Simulation summary

Compound  Space group  System  Functional  Remark  Result
initially bare 4H-SiC(11-20) slab + 29.8 O nm⁻²  -  reaction 1/2 O2(g) → O(surface), 1.07 nm² surface cell  r2SCAN+rVV10  this method missed its lab check on metals; a rebuilt layer, which a real surface needn't reach  mean reaction energy between zero coverage and this coverage -3.50 eV; average reaction energy from 22.4 per nm² to this coverage -3.09 eV
m-HfO2(-111) surface, modified from bare by replacing O with 2 Cl (5.3 nm⁻²)  -  recoil ejection of HfCl2 from the surface, collective outward surface-normal recoil of 19.99 eV on HfCl2 with its co-shared ligands, 4 Hf-O and 2 Cl-Hf substrate bonds, Hf 5.73 Å below the highest atom, 1.31 nm² cell, 0 K, one trajectory, ejecta = kicked atoms and ligands that came along, less those that separated  r2SCAN molecular dynamics  may be off, as the trajectory didn't conserve energy well  upward displacement of the departing fragment at t = 131.86 fs 3.51 Å; upward displacement of the departing fragment at t = 165.13 fs 4.01 Å; upward displacement of the departing fragment at t = 204.48 fs 4.54 Å; upward displacement of the departing fragment at t = 243.48 fs 5.02 Å; upward displacement of the departing fragment at t = 282.48 fs 5.51 Å; upward displacement of the departing fragment at t = 321.48 fs 6.01 Å
alpha-quartz SiO2  P3221  C on O's site next to F on O's site, net spin 1 μB at charge 0 and 0 μB at charge -1  DFT-HSE06  such values missed their lab check  emission FWHM at 0 K for electron capture in charge state 0 0.69 eV; full width at half maximum of the emission band at 0 K for hole capture at charge -1 0.69 eV
C_i near the interface of nitrided SiO2 with polar-face 4H-SiC  -  0.4 Å into the 4H-SiC from interface 1, the Si face, (0001), of 4H-SiC against nitrided SiO2, bonded to 4 Si at charge +2, bonded to 4 Si at charge -2  DFT-HSE06  one site in one model; the defect moves or rebonds away from this site; a charge may be bound only by the small cell; its depth differs with its charge; this method missed its lab check  vertical +2 → +1 trap level referenced to the VBM of 4H-SiC 1.26 eV; Franck-Condon relaxation energy in charge state +1 after the vertical transition from +2 0.66 eV; vertical +1 → +2 trap level referenced to the VBM of 4H-SiC -0.04 eV; Franck-Condon relaxation energy in charge state +2 after the vertical transition from +1 0.64 eV; ΔQ (+2/+1) 1.5 amu^½ Å